[r²SCAN] kesterite-type ZnCu2SiTe4 (remark: without LO-TO splitting): maximum zone-center phonon frequency (no LO-TO splitting) = 333 1/cm
[r²SCAN] RhZrGe (Pnma): bulk modulus K = 178 GPa
[the Boltzmann equation for a metal (on r2SCAN's electron-phonon coupling, with PBEsol's spin-orbit correction)] α-Ta2C: conduction-electron mean free path at 300 K calculated with r2SCAN plus any correction for spin-orbit interaction = 14.0 nm, r2SCAN electron-phonon resistivity at 300 K, SOC-corrected where applicable = 26.74 uOhm cm, r2SCAN resistivity of a square wire of width 8 nm at 300 K, including any spin-orbit correction = 55.1 uOhm cm, electron transport relaxation time τtr at 300 K (Drude model, r2SCAN, incl. any SOC correction) = 24.6 fs, ratio of the resistivity along the least conductive direction to that along the most conductive = 1.38, phonon-limited resistivity along the most conductive direction at 300 K = 21.85 uOhm cm
[r²SCAN] perovskite ScGdO3: net magnetization = 0.00 μ_B/atom
[r2SCAN+rVV10] rock-salt SrS (Fm-3m): crystallographic density Dx = 3.65 g/cm^3, formation energy with respect to competing phases = -387 meV atom⁻¹, cohesive energy = 4.99 eV per atom; vs expt.: density = 3.7 g/cm³ (cubic, 288 K), cohesive energy = 910 kJ/mol (heats of formation)
[HSE] In3CdAsTe4 (P1): theoretical band gap = 1.35 eV
[r²SCAN] Zn3In2O6 (R3m): bulk modulus K = 151 GPa
[r²SCAN] NaAuGe (Imm2): crystallographic density Dx = 8.04 g/cm^3, formation energy with respect to competing phases = -45 meV atom⁻¹, cohesive energy = 3.12 eV per atom, Fermi-level density of states = 0.26 per eV per atom
[r²SCAN] Ba2AgCoN2 (Pmmm): formation energy from the elements = -0.38 eV per atom
[r²SCAN] IrLa2O6 (P212121): net magnetization = 0.00 μ_B/atom
[r²SCAN] FeEr7I12 (R-3): bulk modulus K = 18 GPa
[an optimally tuned hybrid (PBE-based, with a spin-orbit correction)] BeCdS2 (Pna21): theoretical smallest vertical gap minus fundamental gap at the optimally tuned hybrid level = 0.00 eV